Computed values

[r2SCAN] Ca2YMg6 (space group P6/mmm): zz component of the Mg electric-field-gradient tensor in its principal axis system = 1.31 ×10²¹ V/m², ηQ(Mg) = 0.72, size of the Mg NMR quadrupolar coupling CQ = 6.33 MHz, max. NQR freq. (Mg) = 1.75 MHz
[r2SCAN] Gd-Mo-Al compound GdMo2Al4 (space group I4/mmm): zz component of the Gd electric-field-gradient tensor in its principal axis system = 3.25 ×10²¹ V/m², ηQ(Gd) = 0.00, size of the Gd NMR quadrupolar coupling CQ = 99.8 MHz, max. NQR freq. (Gd) = 49.9 MHz, zz component of the Mo electric-field-gradient tensor in its principal axis system = -10.8 ×10²¹ V/m², ηQ(Mo) = 0.00
[r2SCAN+rVV10] K2AgIrBr6 (potassium silver iridium bromide) (space group R-3): zz component of the K electric-field-gradient tensor in its principal axis system = 0.86 ×10²¹ V/m², ηQ(K) = 0.00, size of the K NMR quadrupolar coupling CQ = 1.26 MHz, max. NQR freq. (K) = 0.630 MHz, zz component of the Ag electric-field-gradient tensor in its principal axis system = 0.95 ×10²¹ V/m², ηQ(Ag) = 0.00
[r2SCAN] ZrTiNi2Cu2Al2 (space group P-4m2): zz component of the Zr electric-field-gradient tensor in its principal axis system = -1.49 ×10²¹ V/m², ηQ(Zr) = 0.00, size of the Zr NMR quadrupolar coupling CQ = 6.35 MHz, max. NQR freq. (Zr) = 1.90 MHz, zz component of the Ti electric-field-gradient tensor in its principal axis system = 1.10 ×10²¹ V/m², ηQ(Ti) = 0.00
[r2SCAN] Ca2NpTaN5 (calcium neptunium tantalum nitride) (space group Cmc21): zz component of the Ta electric-field-gradient tensor in its principal axis system = 7.66 ×10²¹ V/m², ηQ(Ta) = 0.59, size of the Ta NMR quadrupolar coupling CQ = 587 MHz, max. NQR freq. (Ta) = 121 MHz
[r2SCAN+U] Ba2ScMoO6 (barium scandium molybdenum oxide) (space group P42/mnm): zz component of the Ba electric-field-gradient tensor in its principal axis system = 1.90 ×10²¹ V/m², ηQ(Ba) = 0.00, size of the Ba NMR quadrupolar coupling CQ = 10.8 MHz, max. NQR freq. (Ba) = 5.42 MHz, zz component of the Sc electric-field-gradient tensor in its principal axis system = 3.17 ×10²¹ V/m², ηQ(Sc) = 0.37
[r2SCAN] Ti2ZnN MAX phase: zz component of the Ti electric-field-gradient tensor in its principal axis system = 2.02 ×10²¹ V/m², ηQ(Ti) = 0.00, size of the Ti NMR quadrupolar coupling CQ = 12.1 MHz, max. NQR freq. (Ti) = 2.58 MHz, zz component of the Zn electric-field-gradient tensor in its principal axis system = -9.74 ×10²¹ V/m², ηQ(Zn) = 0.00
[r2SCAN] KAg2PS4 (space group I-42m): zz component of the K electric-field-gradient tensor in its principal axis system = 0.31 ×10²¹ V/m², ηQ(K) = 0.00, size of the K NMR quadrupolar coupling CQ = 0.446 MHz, max. NQR freq. (K) = 0.223 MHz, zz component of the Ag electric-field-gradient tensor in its principal axis system = 8.31 ×10²¹ V/m², ηQ(Ag) = 0.00
[r2SCAN] Ni4PdCu3 (space group P2/c): zz component of the Pd electric-field-gradient tensor in its principal axis system = 0.59 ×10²¹ V/m², ηQ(Pd) = 0.47, size of the Pd NMR quadrupolar coupling CQ = 9.42 MHz, max. NQR freq. (Pd) = 2.72 MHz
[r2SCAN+rVV10] K3Y3TeS8 (space group R-3m): zz component of the Te electric-field-gradient tensor in its principal axis system = -4.75 ×10²¹ V/m², ηQ(Te) = 0.00
[r2SCAN] CaScO(AsO4) (space group C2/c): zz component of the Ca electric-field-gradient tensor in its principal axis system = -5.62 ×10²¹ V/m², ηQ(Ca) = 0.94, size of the Ca NMR quadrupolar coupling CQ = 5.55 MHz, max. NQR freq. (Ca) = 1.08 MHz, zz component of the Sc electric-field-gradient tensor in its principal axis system = -11.6 ×10²¹ V/m², ηQ(Sc) = 0.12
[r2SCAN+rVV10] Ba3MnS5 (barium manganese sulfide) (space group I4/mcm): zz component of the Mn electric-field-gradient tensor in its principal axis system = 1.17 ×10²¹ V/m², ηQ(Mn) = 0.00, size of the Mn NMR quadrupolar coupling CQ = 9.35 MHz, max. NQR freq. (Mn) = 2.80 MHz
[r2SCAN+rVV10] Ba2CeCu2Te5 (barium cerium copper telluride) (space group C2/m): zz component of the Ba electric-field-gradient tensor in its principal axis system = 2.92 ×10²¹ V/m², ηQ(Ba) = 0.09, size of the Ba NMR quadrupolar coupling CQ = 16.7 MHz, max. NQR freq. (Ba) = 8.35 MHz, zz component of the Cu electric-field-gradient tensor in its principal axis system = 2.30 ×10²¹ V/m², ηQ(Cu) = 0.32
[r2SCAN+U+rVV10] ScCrBr6 (scandium chromium bromide) (space group P-31c): zz component of the Sc electric-field-gradient tensor in its principal axis system = 0.38 ×10²¹ V/m², ηQ(Sc) = 0.00, size of the Sc NMR quadrupolar coupling CQ = 2.03 MHz, max. NQR freq. (Sc) = 0.436 MHz, zz component of the Cr electric-field-gradient tensor in its principal axis system = -0.21 ×10²¹ V/m², ηQ(Cr) = 0.00
[r2SCAN] La-Fe-Zn compound LaFeZn11 (space group C2/m): zz component of the La electric-field-gradient tensor in its principal axis system = 7.51 ×10²¹ V/m², ηQ(La) = 0.72, size of the La NMR quadrupolar coupling CQ = 37.4 MHz, max. NQR freq. (La) = 7.58 MHz, zz component of the Fe electric-field-gradient tensor in its principal axis system = -3.48 ×10²¹ V/m², ηQ(Fe) = 0.39
[r2SCAN] Y-Ni-In compound YNi2In3 (space group P6/mmm): zz component of the Y electric-field-gradient tensor in its principal axis system = 3.44 ×10²¹ V/m², ηQ(Y) = 0.00, zz component of the Ni electric-field-gradient tensor in its principal axis system = 1.16 ×10²¹ V/m², ηQ(Ni) = 0.00, size of the Ni NMR quadrupolar coupling CQ = 4.54 MHz, max. NQR freq. (Ni) = 2.27 MHz